According to DFT (r2SCAN), HfNi2Ir (#123) has a heat of formation of -0.62 eV/atom.

At the DFT (r2SCAN) level, the Pd4B (001) surface (#15) shows a work function of 5.00 eV.

According to r2SCAN+rVV10, Sr3Al2O6 (P21/c) has a B0 of 76 GPa.

According to hybrid DFT (HSE06), Ag2CdSnSe2S2 (#5) has a computed minimum direct energy gap of 1.02 eV and a computed band gap in the presence of spin-orbit coupling of 0.98 eV.

At the DFT (r2SCAN) level, Ni5Si2 (Cccm) shows a rigidity modulus of 62 GPa and a Young's modulus E of 171 GPa.

According to r2SCAN+rVV10, Li6Sr2Al (C2/m) has an elongation of the equilibrium crystal shape of 1.01, a degree of flatness of the equilibrium particle shape of 1.056, a proportion of the equilibrium particle surface occupied by the dominant facet type of 18 %, a weighted surface energy γ̄ (Wulff shape) of 0.56 J/m^2, an energy of formation for a particle 5 nanometres in size of 0.074 eV/atom and a sphericity of the equilibrium crystal shape of 0.96.

At the DFT (r2SCAN) level, Mn7Fe (#123) shows a magnetic moment of 0.64 μ_B/atom.

At the DFT (r2SCAN) level, InGaAsP (#160) shows a magnetic moment of 0.00 μ_B/atom.

At the r2SCAN+rVV10 level, KIn2Sb2 (#194) shows a mass per unit volume of 4.83 g/cm^3, an energy above the convex hull of competing phases of 64 meV/atom, a cohesive energy of 2.68 eV/atom and a DOS at EF of 0.28 per eV per atom.

At the DFT (r2SCAN) level, neutral V_N in Ga3SiCN3 (#156) (N-rich) shows a ΔEf of 4.10 eV.

According to hybrid DFT (HSE06), Gd2W4O15 (#14) has a computed VBM–CBM gap of 5.49 eV.

At the r2SCAN+rVV10 level, K2TiSi3O9 (P63/m) shows a computed minimum direct energy gap of 3.89 eV.

At the DFT (r2SCAN) level, ErPtCu4 (#160) shows a B0 of 139 GPa.

According to r2SCAN+U, the α-ZnMoO4 (01-1) surface has a ΔE_H* (anion site) of -0.08 eV.

According to r2SCAN, from the elastic constants, YTi7Nb8C16 (#2) has a vL (polycrystal) of 9.18 km s⁻¹, a shear-wave speed in the polycrystal of 5.59 km s⁻¹ and a Debye characteristic temperature from elastic data of 826 K.

According to r2SCANh, Ga3Nb12SbO36 (#8) has a computed VBM–CBM gap of 3.04 eV.